Computed values

Formula & Space group & Method & Result & measured \\
\hline
cubic Ca3Lu2Hf3O12 & Ia-3d, No. 230 & HSE06 & computed Eg (direct) 5.53 eV; bandgap calculated with spin–orbit coupling (SOC) 5.51 eV & - \\
rhombohedral RbTaB6O12 & R-3c, No. 167 & HSE06 & computed Eg (direct) 6.57 eV & - \\
rhombohedral KIn(CO3)2 & R-3, No. 148 & HSE06 & computed Eg (direct) 6.06 eV & - \\
NaMgBi & P4/nmm & HSE06 & computed Eg (direct) 0.74 eV & - \\
rhombohedral TlGeBr3 & R3c, No. 161 & HSE06 & computed Eg (direct) 2.29 eV & - \\
orthorhombic PbTiO3 & Amm2, No. 38 & HSE06 & computed Eg (direct) 3.55 eV & - \\
pyrargyrite (Ag3SbS3) & - & HSE06 & computed Eg (direct) 2.32 eV; bandgap calculated with spin–orbit coupling (SOC) 1.64 eV & band gap 1.77 eV (single crystal, thermal gap from intrinsic conductivity, conductivity vs temperature) \\
AlRhO3 & R-3 & HSE06 & computed Eg (direct) 3.49 eV & - \\
double perovskite Ba2ScNbO6 & - & HSE06+D3 & computed Eg (direct) 4.34 eV; volumetric mass density 6.25 g cm⁻³; decomposition energy ΔEd (compound minus competing phases) -97 meV atom⁻¹ & - \\
tetragonal K2ZnSb4 & I-42d, No. 122 & HSE06 & computed Eg (direct) 1.19 eV & - \\
CaHgCl4 & P-1 & HSE06 & computed Eg (direct) 4.19 eV & - \\
orthorhombic CaPbTi2O6 & Pmn2_1, No. 31 & HSE06 & computed Eg (direct) 2.92 eV; bandgap calculated with spin–orbit coupling (SOC) 2.85 eV & - \\
anti-Ruddlesden–Popper Ba4As2O & - & r2SCAN+rVV10 & computed Eg (direct) 0.94 eV & - \\
CaB2O4(I) & - & HSE06 & computed Eg (direct) 7.29 eV & - \\
KAg3S2 & P-3m1 & HSE06 & computed Eg (direct) 3.06 eV; volumetric mass density 3.97 g cm⁻³ & - \\
monoclinic NaAuTe2 & P2_1/c, No. 14 & HSE06 & computed Eg (direct) 0.37 eV & - \\
monoclinic Ti2O3(OH)2·2H2O & C2/m, No. 12 & HSE06 & computed Eg (direct) 4.87 eV & - \\
RbCuCdI6 & P2 & HSE06 & computed Eg (direct) 1.78 eV & - \\
orthorhombic GaTeI & Pnnm, No. 58 & HSE06+D3 & computed Eg (direct) 2.43 eV; volumetric mass density 5.48 g cm⁻³; decomposition energy ΔEd (compound minus competing phases) -30 meV atom⁻¹ & GaTeI (phase not stated): density 4.75 g/cm³ \\
Sr4Pb4TeBr14 & Imm2 & HSE06+D3 & computed Eg (direct) 2.98 eV; volumetric mass density 5.87 g cm⁻³; decomposition energy ΔEd (compound minus competing phases) 22 meV atom⁻¹ & - \\
rhombohedral Mg2ZnBN3 & R3m, No. 160 & HSE06 & computed Eg (direct) 2.13 eV & - \\
SbBO3 & P21 & HSE06 & computed Eg (direct) 4.98 eV & - \\
orthorhombic W2O3(BO3)2 & Pba2, No. 32 & HSE06 & computed Eg (direct) 3.92 eV & - \\
TlF & Pm-3m & r2SCAN & computed Eg (direct) 2.21 eV & - \\